Computed values

hybrid DFT (HSE06) run on β-Si3N4 in P63/m, no. 176, C–Mg complex (CN–MgSi) (remark: C_N–Mg_Si(+3) can rearrange into a lower defect; C_N–Mg_Si can rearrange into a lower defect) finished: pairing energy for p-type limit, EF = Ev (positive if bound) = 1.48 eV
hybrid DFT (HSE06) run on Hg2PBrCl in C2/m, Cl vacancy finished: trap level Et − Ev (+/−) = 1.87 eV, trap depth Ec − Et (+/−) = 0.26 eV
DFT (r2SCAN) run on hafnium oxide HfO2 in Pca21, no. 29, vacancy–H complex (Va_Hf–H_i) (remark: v_Hf(-4) may not be converged; v_Hf can rearrange into a lower defect) finished: pairing energy for (Va_Hf–H_i) (q = -3) formed from Va_Hf (q = -4) + H_i (q = +1) (positive if bound) = 2.43 eV
r²SCAN+rVV10 run on (BixGa1−x)2Te3 (x = 0.9335) in R-3m, no. 166, randomly mixed alloy finished: volume per atom = 34.8 A^3/atom
r²SCAN+rVV10 run on cesium dysprosium cadmium telluride CsDyCdTe3 in Cmcm, no. 63, (011) facet, top layer Cd, then Te, from the bulk band edges (remark: 4f levels left out) finished: EA = 3.04 eV
r²SCAN with HSE06 band edges run on cotunnite-type CaF2, F-site O (OF), Wyckoff 4c, x = 0.48, y = 0.25, z = 0.84 finished: full width at half maximum of the emission band at 300 K for electron capture at charge 0 = 0.84 eV
hybrid DFT (HSE06) run on chalcopyrite GaAgTe2, interstitial Ag (Ag_i) finished: trap level Et − Ev (+/0) = 1.27 eV, donor ionization energy (+/0) = 0.00 eV
r²SCAN+rVV10 run on GdK3As2S8 in C2/c, no. 15, (010) facet, top layer half a layer of K, then KS2 finished: local moment on the gadolinium atoms nearest the surface = 6.98 Bohr magnetons
r²SCAN+U run on chromium oxide CrO2 in Pnma, no. 62 finished: magnetic moment = 0.67 Bohr magnetons per atom; vs measured: CrO2 (P42/mnm): saturation moment per atom = 0.69 μB (low-temperature saturation value)
hybrid DFT (HSE06) run on PdSrTeO6 in P312, no. 149, (11-20) facet, top layer 2 O, then O, from the bulk band edges finished: EA = 4.90 eV
r²SCAN+U run on CaCrAlO4 in Pnma, no. 62, randomly mixed alloy finished: volume per atom = 9.8 A^3/atom
r²SCAN+rVV10 with HSE06 band edges run on ordered InAs0.5P0.5 in I-42d, no. 122 finished: p-type pinning level above the valence band edge = -0.52 eV, n-type pinning energy below the conduction band minimum = -1.02 eV
r²SCAN+rVV10 with HSE06 band edges run on calcium antimonide Ca2Sb in I4/mmm, no. 139, Sb-site Ge (GeSb), at the chemical potential limit most favorable to the defect (remark: further charges may be stable) finished: defect formation energy at the valence band maximum (q = -1) = 0.82 eV
hybrid DFT (HSE06) run on C4H16Ga2MnN4S4 in C2/c, (001) surface, ending in half a plane of S over 2 H, from the bulk band edges finished: EA = 2.49 eV
r²SCAN+rVV10 with HSE06 band edges run on ordered Mg0.5Cd0.5Te in P3m1, no. 156, vacant Mg site (VMg) finished: number of unpaired electrons in the -1 charge state = 1, number of unpaired electrons in the -2 charge state = 0.00
DFT (r2SCAN) run on La2Rh3Au4 intermetallic in Fmmm, no. 69, isolated Cu impurity (remark: it replaces Rh; with a chemical potential of -0.08 eV for the replaced atom) finished: solution energy relative to the elemental solute = -0.18 eV
DFT (r2SCAN) run on barium strontium iridium oxide Ba3SrIr2O9 in C2/c, no. 15, (001) facet, top layer half a layer of BaO, then O and Ir finished: work function Φ = 3.79 eV
r²SCAN with HSE06 band edges run on Zn2SiO4-III, O-site F (FO), Wyckoff 8d, x = 0.16, y = 0.55, z = 0.8 (remark: further charges may be stable) finished: trap level Et − Ev (+/−) = 4.50 eV, trap depth Ec − Et (+/−) = 0.21 eV
DFT (r2SCAN) run on VIrGe in F-43m, (110) surface, ending in VIrGe over VIrGe finished: directionally averaged tensile surface stress = 2.2 N/m
r²SCAN with HSE06 band edges run on strontium bismuth oxide Sr4Bi2O9 in P21/c, no. 14, vacant Sr site (VSr), 4e site (0.16, 0.0, 0.67) finished: number of unpaired electrons in the +4 charge state = 0.00, number of unpaired electrons in the +3 charge state = 1, number of unpaired electrons in the +2 charge state = 0.00, number of unpaired electrons in the +1 charge state = 1, number of unpaired electrons in the 0 charge state = 0.00, number of unpaired electrons in the -2 charge state = 0.00
CCSD(T) embedded in RPA+ run on β-Ga2O3, neutral vacant O site (VO) (on the site with bonds of Ga 1.84, Ga 1.84, Ga 1.94 Å), q = 0 (remark: this method missed its lab check) finished: formation energy with the chemical potential set to half the energy of a free O2 molecule = 4.82 eV
r²SCAN with HSE06 band edges run on Ba4Nb2O9 in P63/m, Ba vacancy, site 4f at 1/3 2/3 0.14, in the growth that favours it most (remark: further charges may be stable) finished: defect formation energy at the valence band maximum (q = +2) = 0.93 eV, defect formation energy at the valence band maximum (q = +1) = 1.94 eV, defect formation energy at the valence band maximum (q = 0) = 2.83 eV, defect formation energy at the valence band maximum (q = -1) = 4.50 eV, defect formation energy at the valence band maximum (q = -2) = 5.83 eV
r²SCAN+U+rVV10 run on VMoxP1−xO5 (x = 0.5) in P4/n, no. 85, randomly mixed alloy finished: heat of formation = -2.23 eV per atom
DFT (r2SCAN) run on calcium aluminum nitride Ca3Al2N4 in P21/c, no. 14, (100) facet, top layer Ca, then N, from the bulk band edges finished: IP = 3.78 eV